DFT results

At the transition-state theory on r2SCAN+rVV10 level, bis(ethylcyclopentadienyl)ruthenium adsorbed on a full inhibitor layer of (dimethylamino)trimethylsilane (bound by SiMe3(NMe2) → SiC5H14N* + ½ H2; 1.9 per nm²) on bare Cu(110) surface (1.08 nm² supercell) (remark: not checked against measurements; with estimated vibrations) shows a Arrhenius activation energy of molecular desorption (250 °C) of 0.73 eV, a log10 of the prefactor of molecular desorption in s⁻¹ (250 °C) of 18.2, a log10 of the rate constant of molecular desorption in s⁻¹ (150 °C) of 9.6, a log10 of the rate constant of molecular desorption in s⁻¹ (250 °C) of 11.2 and a log10 of the rate constant of molecular desorption in s⁻¹ (350 °C) of 12.4. At the transition-state theory on HSE06-D3(BJ)//r2SCAN+rVV10 level, MoF6 adsorbed on H-terminated Si0.5Ge0.5(100)-(2×1) (one H per dimer atom) (1.22 nm² supercell) (remark: not checked against measurements; an electron probably moves on adsorption; its electronic state is in doubt; one random arrangement of the alloy) shows a Arrhenius activation energy of molecular desorption (250 °C) of 0.49 eV, a log10 of the rate constant of molecular desorption in s⁻¹ (150 °C) of 9.0, a log10 of the rate constant of molecular desorption in s⁻¹ (250 °C) of 10.1, a log10 of the rate constant of molecular desorption in s⁻¹ (350 °C) of 10.9 and a log10 of the rate constant of molecular desorption in s⁻¹ (450 °C) of 11.4. At the transition-state theory on r2SCAN+rVV10 level, the reaction MoF6 → MoF5* + F* on clean amorphous HfO2 (A = 1.19 nm², P = 10 Pa) (remark: this method missed its lab check on sticking probabilities; a higher saddle may lie on the way; a lower, reacted state exists; an upper limit; no saddle was found; one patch of a glass that a learned potential made) shows a log10 of the reaction probability per collision (250 °C) of 0.0. According to rev-vdW-DF2//r2SCAN+rVV10, the reaction O-[C3H9Si]* + Al(iBu)3 → O-Al(iBu)2* + [C3H9Si]iBu (Al(iBu)3 = triisobutylaluminium) at a full inhibitor layer of (dimethylamino)trimethylsilane (bound by SiMe3(NMe2) + H* → SiC3H9* + C2H7N; 2.8 per nm²), less one molecule per cell, on amorphous SiO2 surface with an OH density of 4.1 nm⁻² (1.45 nm² supercell) (remark: not checked against measurements; one patch of a glass that a learned potential made; the slab has a lower form) has a transition-state energy (relative to the separated reactants) of 1.53 eV and an activation barrier (from the adsorbed state) of 2.43 eV. At the transition-state theory on r2SCAN+rVV10 level, RuO4 adsorbed on a full inhibitor layer of methanesulfonic acid (bound by MeSO3H → CH3SO3* + ½ H2; 5.6 per nm²) on pristine (100) surface of TiN (A = 1.78 nm², P = 10 Pa) (remark: not checked against measurements; its electronic state is in doubt; the adsorbed precursor is ionized, so this holds only at about one per cell; with estimated vibrations) shows a log10 of the equilibrium fractional coverage by the intact molecule, ignoring reactions (250 °C) of -5.1. According to transition-state theory on r2SCAN+rVV10, bis(acetylacetonato)dicarbonylruthenium adsorbed on a full inhibitor layer of acetylacetone (enol) (bound by Hacac → C5H7O2* + ½ H2; 2.5 per nm²) on bare Ru(0001) (1.57 nm² cell, gas at 10 Pa) (remark: not checked against measurements; the adsorbed precursor has a lower state, perhaps behind a barrier; the inhibitors move aside, over an unknown barrier; with estimated vibrations) has a log10 of the equilibrium fractional coverage by the intact molecule, ignoring reactions (250 °C) of -3.8. At the transition-state theory on optB88-vdW//r2SCAN+rVV10 level, H2 adsorbed on a full inhibitor layer of benzenethiol (bound by PhSH → C6H5S* + ½ H2; 2.0 per nm²) on bare W(110) surface (1.48 nm² supercell) (remark: r2SCAN+rVV10 missed its lab check on layers' densities and losses) shows a log10 of the rate constant of molecular desorption in s⁻¹ (150 °C) of 12.5, a log10 of the rate constant of molecular desorption in s⁻¹ (250 °C) of 12.5, a log10 of the rate constant of molecular desorption in s⁻¹ (350 °C) of 12.4 and a log10 of the rate constant of molecular desorption in s⁻¹ (450 °C) of 12.4. According to transition-state theory on rev-vdW-DF2//r2SCAN+rVV10, the reaction Ru(dmbd)(CO)3 → Ru(dmbd)(CO)2* + CO (Ru(dmbd)(CO)3 = tricarbonyl(2,3-dimethylbutadiene)ruthenium) on 2×1 reconstruction of Si(100) with one OH and one H coadsorbed on each dimer and OH at the same end of every dimer in a row (A = 1.18 nm², P = 10 Pa) (remark: not checked against measurements; with estimated vibrations) has a Arrhenius activation energy of desorption of the gaseous product (250 °C) of 0.06 eV and a log10 of the rate constant of desorption of the gaseous product in s⁻¹ (250 °C) of 12.8.